DFT results

According to r²SCAN, SrPd8Cu4 (I4/mmm) (remark: metallic, and in good metals electrons carry most of the heat) has a bulk over shear modulus of 2.84, a longitudinal sound speed of 4.57 km/s, a transverse sound speed of 2.24 km/s, a mean sound speed of 2.51 km/s, a Debye temperature of 302 K and a minimum lattice thermal conductivity of 0.82 W/(m K).

At the r²SCAN level, Ga3O3N (P-6) shows a bulk over shear modulus of 3.26, a longitudinal sound speed of 6.50 km/s, a transverse sound speed of 3.03 km/s, a mean sound speed of 3.41 km/s, a Debye temperature of 433 K and a minimum lattice thermal conductivity of 1.3 W/(m K).

According to r²SCAN, Sc3CrC3 (Cmcm) (remark: metallic, and in good metals electrons carry most of the heat) has a bulk over shear modulus of 1.79, a longitudinal sound speed of 8.13 km/s, a transverse sound speed of 4.60 km/s, a mean sound speed of 5.12 km/s, a Debye temperature of 642 K and a minimum lattice thermal conductivity of 1.7 W/(m K).

At the r2SCAN+U+rVV10 level, potassium oxopentachloromolybdate(V) (Pnma) shows a bulk over shear modulus of 1.87, a longitudinal sound speed of 3.39 km/s, a transverse sound speed of 1.90 km/s, a mean sound speed of 2.11 km/s, a Debye temperature of 217 K and a minimum lattice thermal conductivity of 0.48 W/(m K).

At the r²SCAN level, Sc5HfRh4 (P4/mmm) (remark: metallic, and in good metals electrons carry most of the heat) shows a bulk over shear modulus of 2.33, a longitudinal sound speed of 5.09 km/s, a transverse sound speed of 2.66 km/s, a mean sound speed of 2.97 km/s, a Debye temperature of 339 K and a minimum lattice thermal conductivity of 0.85 W/(m K).

At the r²SCAN level, ordered RuSb1.5As0.5 (Pm) shows a bulk over shear modulus of 1.44, a longitudinal sound speed of 5.40 km/s, a transverse sound speed of 3.25 km/s, a mean sound speed of 3.59 km/s, a Debye temperature of 392 K and a minimum lattice thermal conductivity of 0.89 W/(m K).

At the r²SCAN level, HfRh2P2 (P-3m1) (remark: metallic, and in good metals electrons carry most of the heat) shows a bulk over shear modulus of 2.56, a longitudinal sound speed of 5.54 km/s, a transverse sound speed of 2.81 km/s, a mean sound speed of 3.15 km/s, a Debye temperature of 376 K and a minimum lattice thermal conductivity of 1.0 W/(m K).

At the r2SCAN+rVV10 level, Mg2Al2Se5 (P-3m1) shows a bulk over shear modulus of 1.80, a longitudinal sound speed of 4.21 km/s, a transverse sound speed of 2.38 km/s, a mean sound speed of 2.64 km/s, a Debye temperature of 276 K and a minimum lattice thermal conductivity of 0.61 W/(m K).